Q: What does HSE06 hybrid DFT give for Si substituting for C near the interface of nitrided SiO2 with 4H-SiC(11-20) (6.8 Å into the 4H-SiC from interface 2, at a site bonded to 4 Si) (remark: one site in one model; shallow levels aren't counted)?
A: The most stable defect charge state at the valence-band edge of 4H-SiC is 1 e and the stable defect charge in the n-type limit (EF = E_CBM) of 4H-SiC is 0.00 e.

Task: estimate the HISS result for a C dangling bond (backed by three Si) with added OH near the interface of Al2O3 on 4H-SiC(0001) (1.0 Å into the 4H-SiC from interface 2, the C face, (000-1), of 4H-SiC against Al2O3) (remark: one site in one model; shallow levels aren't counted; a lower structure may be missing; includes a wider rearrangement of the stack; involves a charge that breaks a bond of the interface's own; the carrier is trapped on other atoms nearby; its depth differs with its charge).
Answer: most stable defect charge state at the valence-band edge of 4H-SiC 0.00 e and stable defect charge in the n-type limit (EF = E_CBM) of 4H-SiC -2 e